Calculated properties

amorphous phase of In-Ga-Zn-O with 1:4:1 cation stoichiometry, H atom (neighbours Ga at 1.70 Å (which has 5 O), Ga at 1.77 Å (5 O); nearest O at 2.20 and 2.30 Å) at an O vacancy with one H 3.7 Å away (charge 0; as H on metal; the missing O was bonded to 3 Ga; the metals nearest to the vacant site are Ga at 1.5 Å, Zn at 2.1 Å, Ga at 2.6 Å, Ga at 3.1 Å and In at 4.0 Å) / r2SCAN (remark: not checked against measurements; a learned potential made the glass; this form is never the stable one in HSE06) / ¹H Fermi contact hyperfine coupling 13.5 MHz / ¹H A-tensor principal value (smallest by absolute value) 11.7 MHz / intermediate-magnitude principal value of the ¹H hyperfine tensor 12.9 MHz / principal hyperfine parameter Aii of ¹H (largest in magnitude) 15.9 MHz
amorphous phase of In-Ga-Zn-O with 5:1:6 cation stoichiometry, H atom (neighbours Zn at 1.58 Å (which has 3 O), In at 2.00 Å (4 O); nearest O at 2.45 and 2.76 Å) at an O vacancy holding one H (charge 0; as H on metal; the missing O was bonded to 2 In and 2 Zn; nearest metals In at 1.7 Å, In at 2.1 Å, Zn at 2.5 Å, Zn at 2.7 Å and Zn at 2.9 Å) / HSE06 on r2SCAN geometries (remark: not checked against measurements; a learned potential made the glass; it may ionize in a larger cell; this form is never the stable one in HSE06) / ¹H Fermi contact hyperfine coupling 65.3 MHz / ¹H A-tensor principal value (smallest by absolute value) 60.7 MHz / intermediate-magnitude principal value of the ¹H hyperfine tensor 61.1 MHz / principal hyperfine parameter Aii of ¹H (largest in magnitude) 74.2 MHz
a-GaZnO (Ga:Zn = 1:5), H atom (neighbours Zn at 1.58 Å (which has 2 O), Ga at 1.85 Å (4 O); nearest O at 2.48 and 2.56 Å) at an O vacancy with one H 2.4 Å away (charge 0; as H on metal; the missing O was bonded to 1 Ga and 3 Zn; the metals nearest to the vacant site are Ga at 1.7 Å, Zn at 2.1 Å, Zn at 2.1 Å, Zn at 2.5 Å and Ga at 3.2 Å) / r2SCAN (remark: not checked against measurements; a learned potential made the glass; this form is never the stable one in HSE06) / ¹H Fermi contact hyperfine coupling 43.7 MHz / ¹H A-tensor principal value (smallest by absolute value) 41.4 MHz / intermediate-magnitude principal value of the ¹H hyperfine tensor 43.2 MHz / principal hyperfine parameter Aii of ¹H (largest in magnitude) 46.4 MHz
low-density non-crystalline InGaZnO4 (mass density 5.24 g/cm³), H atom (neighbours Ga at 1.53 Å (which has 3 O), Zn at 2.08 Å (3 O); nearest O at 2.12 and 2.71 Å) at an O vacancy with one H 3.9 Å away (charge 0; as H on metal; the missing O was bonded to 1 In, 2 Ga and 1 Zn; the metals nearest to the vacant site are In at 2.0 Å, Zn at 2.3 Å, Zn at 2.4 Å, In at 2.6 Å and Zn at 3.5 Å) / LAK on r2SCAN geometries (remark: not checked against measurements; a learned potential made the glass; it may ionize in a larger cell; this form is never the stable one in HSE06) / ¹H Fermi contact hyperfine coupling 10 MHz / ¹H A-tensor principal value (smallest by absolute value) 8.4 MHz / intermediate-magnitude principal value of the ¹H hyperfine tensor 9.2 MHz / principal hyperfine parameter Aii of ¹H (largest in magnitude) 12.4 MHz
amorphous phase of In-Ga-Zn-O with 1:3:6 cation stoichiometry, H atom (neighbours Ga at 1.59 Å (which has 3 O), Zn at 1.72 Å (4 O); nearest O at 2.29 and 2.48 Å) at an O vacancy with one H 4.0 Å away (charge 0; as H on metal; the missing O was bonded to 1 Ga and 3 Zn; the metals nearest to the vacant site are Zn at 1.6 Å, Zn at 1.7 Å, Zn at 1.8 Å, Zn at 3.5 Å and Zn at 3.5 Å) / r2SCAN (remark: not checked against measurements; a learned potential made the glass; this form is never the stable one in HSE06) / ¹H Fermi contact hyperfine coupling 17.7 MHz / ¹H A-tensor principal value (smallest by absolute value) 16.2 MHz / intermediate-magnitude principal value of the ¹H hyperfine tensor 16.4 MHz / principal hyperfine parameter Aii of ¹H (largest in magnitude) 20.3 MHz